{"compound": "TiMo3S6Se2", "space_group": "Pmm2", "system": "neutral Se vacancy, 48 atoms per supercell", "method": "DFT-LDA", "density of states within about 0.4 eV of the Fermi level [states/eV per atom]": 0.390}
{"compound": "V4NiGaC2", "space_group": "P-6m2", "system": "Al substituting for Ga, 1 in 4", "method": "r²SCAN", "density of states within about 0.4 eV of the Fermi level [states/eV per atom]": 0.583}
{"compound": "MoN", "space_group": "P6_3/mmc", "system": "substitutional Zn impurity at the Mo site (site 1 of 2), 25% Zn doping", "method": "GGA-PBEsol", "density of states within about 0.4 eV of the Fermi level [states/eV per atom]": 0.261}
{"compound": "Cu2ZnAlTe4", "space_group": "I-42m", "system": "Cl substituting for Te, 1 in 16", "method": "vdW-DF3-opt1", "density of states within about 0.4 eV of the Fermi level [states/eV per atom]": 0.390}
{"compound": "Zr2PdZn2", "space_group": "P4/mbm", "system": "neutral Zr-on-Zn antisite, 30 atoms per supercell", "method": "r2SCAN+SOC", "density of states within about 0.4 eV of the Fermi level [states/eV per atom]": 0.648}
{"compound": "V4CrMn3", "space_group": "P4/mmm", "system": "substitutional Mo impurity at the Cr site, site fraction 1/4", "method": "r2SCAN+rVV10", "remark": "doubtful: the average over energy may be far from the value at the Fermi level itself, and can even change the other way", "density of states within about 0.4 eV of the Fermi level [states/eV per atom]": 0.522}
{"compound": "Ta2MoN3", "space_group": "P-62m", "method": "HISS", "density of states within about 0.4 eV of the Fermi level [states/eV per atom]": 0.420}
{"compound": "La5P4Sb", "space_group": "C2/m", "system": "neutral P vacancy (site 1 of 2), 30 atoms per supercell", "method": "r²SCAN", "density of states within about 0.4 eV of the Fermi level [states/eV per atom]": 0.284}